Calculated properties

Rh2O3 (space group R-3c), +3% biaxial strain in the (0001) plane, other dimensions held by PBEsol → hole mass (harmonic mean over directions) 1.928 m_e, energy relative to the unstrained cell 32.30 meV/atom, mean in-plane stress, positive in tension 15.28 GPa